{"compound": "GaScCO", "space_group": "No. 166", "system": "on the lattice of ScAlCO", "method": "HSE", "calculated bandgap energy [eV]": 1.44}
{"compound": "AlZn4", "space_group": "No. 12", "method": "HSE", "calculated bandgap energy [eV]": 0.00}